First-principles data

GaN, H_i–Zn_Ga pair, charge 0, atom: N with 1 H at 1.02 Å and 3 Ga at 1.95 Å, 1.0 Å from the defect by DFT (r2SCAN) → net Bader charge on N in the ground state -1.45 e, change in N Bader charge relative to the perfect crystal 0.16 e
AlN, point defect Re_Al, charge 0, atom: N with 4 Al at 1.91 to 1.95 Å and 1 Re at 2.58 Å, 2.6 Å from the defect by DFT (r2SCAN) → net Bader charge on N in the ground state -2.36 e, change in N Bader charge relative to the perfect crystal 0.04 e
clean (0001) surface of β-Si3N4, N atom (bonded to 2 C and Hf, and to Si of the surface; one of 3 alike) of intact adsorbed Hf(NMe2)4, surface coverage 0.67 nm⁻² by r2SCAN on r2SCAN+rVV10 geometries (remark: the surface is metastable, as it has a lower form; partly dissociated, with a bond stretched by over 18%) → net Bader charge of the nitrogen atom in the ground state -1.51 e, Bader atomic charge q(N) in the core-hole final state, hole charge counted -1.32 e, increase in the adsorbate's Bader electron population with the core hole (an overestimate of the charge transfer) 0.22, max–min spread in initial-state N 1s chemical shifts among like atoms 0.06 eV
amorphous SiO2 surface at a coverage of 4.1 OH per nm², N atom (in C5H15N2Si; bonded to 2 C and Si; accepting an H bond from O) of the adsorbed product of the step O-H* + SiMe2(NMe2)2 → O-SiMe(NMe2)2* + CH4, surface coverage 0.69 nm⁻² by r2SCAN on r2SCAN+rVV10 geometries (remark: one small patch, and a learned potential made the glass; the surface is metastable, as it has a lower form; the product may have lower forms) → net Bader charge of the nitrogen atom in the ground state -1.50 e, Bader atomic charge q(N) in the core-hole final state, hole charge counted -1.31 e, increase in the adsorbate's Bader electron population with the core hole (an overestimate of the charge transfer) 0.12